First-principles data

Task: estimate the r2SCAN+rVV10 result for Na3NpO4(OH)2·6H2O in C2/c.
Answer: calculated E_g 1.81 eV

Q: What does r²SCAN give for La2ZnRhO6 in R-3?
A: The occupation n_5d per La atom is 1.2, the normalized first moment of the occupied La 5d projected density of states about E_F is -3.66 eV, the occupation n_4f per La atom is 0.2, the normalized first moment of the occupied La 4f projected density of states about E_F is -2.76 eV, the occupation n_3d per Zn atom is 9.9 and the normalized first moment of the occupied Zn 3d projected density of states about E_F is -5.42 eV.